Calculated properties

When the reaction O-H* + MoO2Cl2 → O-MoO2Cl* + HCl at a full inhibitor layer of (dimethylamino)trimethylsilane (bound by SiMe3(NMe2) + H* → SiC3H9* + C2H7N; 2.5 per nm²), less one molecule per cell, on α-cristobalite SiO2(101) surface with a single-silanol density of 4.9 nm⁻² (A = 1.63 nm², P = 10 Pa) is calculated with transition-state theory on ωB97M-V//r2SCAN+rVV10 (remark: not checked against measurements; with estimated vibrations), the log10 of the net rate per site in s⁻¹ at 250 °C, ignoring competing reactions is -2.7, the log10 of the net rate per site in s⁻¹ at 400 °C, ignoring competing reactions is -2.4 and the log10 of the net rate per site in s⁻¹ at 550 °C, ignoring competing reactions is -2.1.